Within HSE06, MgTi₂(PO₄)₃(112̄6) (R3̄c, rhombohedral) (terminated by O over O and 4 O, from the bulk band edges) is found to have an E_vac − E_VBM of 5.21 eV. Within r²SCAN, CaZn₂As₂(101̄1) (P3̄m1, trigonal) (terminated by Zn over As, from the bulk band edges) is found to have an E_vac − E_VBM of 3.92 eV. A (010)-oriented surface of Ni₃Mo₂O₈(SeO₃) (P1̄, triclinic) (terminated by Ni₃O₈ over 2 Mo, from the bulk band edges) was studied in r2SCAN+U, where its E_vac − E_VBM equals 6.52 eV. Within HSE06, Al₅C₃N(101̄0) (P6₃/mmc, hexagonal) (terminated by Al₃C₂ over Al₄C₂N₂, from the bulk band edges) is found to have an E_vac − E_VBM of 5.12 eV. Within HSE06, the (001) surface of C8H4ClN2OTl (P21/c) (ending in half a plane of H over Cl, from the bulk band edges) is found to have an E_vac − E_VBM of 6.34 eV. A (100)-oriented surface of sperrylite (PtAs₂) (terminated by As over Pt, from the bulk band edges) was studied in r²SCAN, where its E_vac − E_VBM equals 5.39 eV. Within HSE06, LaTiF₇(101̄) (P2₁/c, monoclinic) (terminated by La over 2 F, from the bulk band edges) is found to have an E_vac − E_VBM of 10.74 eV. LiB₁₃C₂(110) (Imma, orthorhombic) (terminated by B over B, from the bulk band edges) was studied in HSE06, where its E_vac − E_VBM equals 6.16 eV. Ba₂VO₄(001) (I4/mmm, tetragonal) (terminated by BaO over VO₂, from the bulk band edges) was studied in r2SCAN+U, where its E_vac − E_VBM equals 1.87 eV. Within r2SCAN+rVV10, ordered Hg₀.₅Cd₀.₅Se(100) (Pmn2₁, orthorhombic) (terminated by HgCdSe₂ over HgCdSe₂, from the bulk band edges) is found to have an E_vac − E_VBM of 5.61 eV. Within HSE06, the (-113) surface of C26H22Bi2Br6S4 (P-1) (ending in Br (out of H4Br) over H, H2S, 4 H (out of H4Br) and 2 C, from the bulk band edges) is found to have an E_vac − E_VBM of 6.14 eV. C₂₀H₂₈N₈Na₂NiO₆(012) (P1̄, triclinic) (terminated by N (out of NH) over H (out of 3 H), C (out of C₂O), H (out of CNH), CN (out of C₂NH₂), H (out of CH), C (out of CH), CH₂ (out of C₂NH₂), OH, CN (out of CNH), CO (out of C₂O), 2 H (out of 3 H), Na, H (out of NH) and C, from the bulk band edges) was studied in HSE06, where its E_vac − E_VBM equals 6.12 eV. Within r²SCAN, BaLa₂PdO₅(100) (P4/mbm, tetragonal) (terminated by La over 2 O, from the bulk band edges) is found to have an E_vac − E_VBM of 3.69 eV. anti-K2NiF4-type Ca₄P₂O(101) (terminated by Ca over P, from the bulk band edges) was studied in r²SCAN, where its E_vac − E_VBM equals 2.98 eV. Within HSE06, ordered Mg₀.₂Hg₀.₈S(100) (I4̄m2, tetragonal) (terminated by MgHg₄S₅ over MgHg₄S₅, from the bulk band edges) is found to have an E_vac − E_VBM of 6.27 eV. The (102) surface of Y3NbO7 (P-1) (ending in O over O and O, from the bulk band edges) was studied in HSE06, where its E_vac − E_VBM equals 7.50 eV. CsTbP₄O₁₂(100) (P2₁, monoclinic) (terminated by O over O and P, from the bulk band edges) was studied in HSE06 (remark: 4f levels left out), where its E_vac − E_VBM equals 9.39 eV. The (100) surface of Ag4Bi2O5 (Pnna) (ending in O over Ag, from the bulk band edges) was studied in r²SCAN, where its E_vac − E_VBM equals 6.26 eV. Within HSE06, BaCr(PO₄)₂(100) (C2/m, monoclinic) (terminated by O over O, from the bulk band edges) is found to have an E_vac − E_VBM of 8.55 eV. Within HSE06, Ba₂Pt₃O₈(110) (C2/m, monoclinic) (terminated by O over O and Ba, from the bulk band edges) is found to have an E_vac − E_VBM of 4.22 eV. Within r²SCAN, the (010) surface of Ga2GeO4 (Ama2) (ending in Ge over 2 O, from the bulk band edges) is found to have an E_vac − E_VBM of 6.75 eV. LiNbO₂(011̄11) (R3m, rhombohedral) (terminated by O over Li, from the bulk band edges) was studied in HSE06, where its E_vac − E_VBM equals 3.64 eV. Within HSE06, the (001) surface of Y2CoF8 (C2/m) (ending in half a plane of Co over F, from the bulk band edges) is found to have an E_vac − E_VBM of 8.05 eV. Zr₂O(PO₄)₂(001) (Cmce, orthorhombic) (terminated by O over P, from the bulk band edges) was studied in r²SCAN, where its E_vac − E_VBM equals 10.19 eV. Within r2SCAN+rVV10, BaTe₃(100) (P4̄2₁m, tetragonal) (terminated by Te over BaTe, from the bulk band edges) is found to have an E_vac − E_VBM of 5.44 eV. BaGe₂F₆(110) (C2/c, monoclinic) (terminated by F over Ba, from the bulk band edges) was studied in HSE06, where its E_vac − E_VBM equals 6.53 eV. Within r²SCAN, Ba₄Ir₃TaO₁₂(101̄4) (R3̄m, rhombohedral) (terminated by a half layer of Ba₂O₂ over Ir, from the bulk band edges) is found to have an E_vac − E_VBM of 3.02 eV. Within HSE06, LaCuTeS(111̄) (P2₁/c, monoclinic) (terminated by Te over Cu, from the bulk band edges) is found to have an E_vac − E_VBM of 5.10 eV. Within r2SCAN+rVV10, NaGaBr₄(010) (Pnma, orthorhombic) (terminated by a half layer of Br over NaGaBr₂, from the bulk band edges) is found to have an E_vac − E_VBM of 7.64 eV. Ag₃SbF₁₂(110) (P1̄, triclinic) (terminated by F over F and 2 F, from the bulk band edges) was studied in HSE06, where its E_vac − E_VBM equals 9.19 eV. Zn₄Ta₂O₉(0001) (P3̄c1, trigonal) (terminated by Zn over 3 O, from the bulk band edges) was studied in HSE06, where its E_vac − E_VBM equals 7.00 eV. Within HSE06, the (111) surface of β-Y2Si2O7 (C2/m) (ending in O over YO, from the bulk band edges) is found to have an E_vac − E_VBM of 7.40 eV.